{"compound": "PtCuAl4", "space_group": "I422", "method": "PBE", "average volume per atom [Å^3/atom]": 15.7}
{"compound": "VTiTe₄", "space_group": "#10", "system": "2D sheet, 2 layers", "method": "LDA", "DOS within ~0.2 eV of E_F [states/eV per atom]": 0.662, "spin polarisation near the Fermi level [%]": 32.38, "largest single-site spin moment (m_max) [μ_B]": 0.894}
{"compound": "WNb(0 1 0) surface", "space_group": "#65", "system": "11.3 Å film", "method": "PBEsol", "DOS within ~0.2 eV of E_F [states/eV per atom]": 0.786}
{"compound": "As₃SbSe₃Te₃", "space_group": "#1", "system": "Hf at the As position (HfAs) (next to 3 Se and 3 Te), 1 in 9", "method": "PBEsol", "lattice parameter along the a axis [angstrom]": 3.965, "b [angstrom]": 7.014, "lattice parameter c [angstrom]": 9.774, "average of the 6 shortest interatomic distances from the doping site [angstrom]": 2.783, "relative change in volume per atom [%]": 0.767}
{"compound": "SrRbCO₃F", "system": "(112̄0)-cut slab, about 8 Å thick, with Se for the outermost O", "method": "HSE06@PBE", "electron affinity χ [eV]": 2.01}
{"compound": "Sn2GeSi", "space_group": "R3m", "system": "(11-20) surface, 8.7 Å film, hydrogen-capped", "method": "HSE06", "calculated smallest direct gap [eV]": 1.722}
{"compound": "face-centered cubic Ag(1 1 0) surface", "system": "5.7 Å film", "method": "PET-OMat-S (machine-learned potential)", "surface energy σ [J/m²]": 0.85, "experiment": "Ag (Fm-3m): mean surface energy 1.13 J/m² (solid-vapor)"}
{"compound": "cotunnite-type CaH₂(0 1 0) surface", "system": "5.3 Å film", "method": "PBE", "calculated energy gap [eV]": 3.26}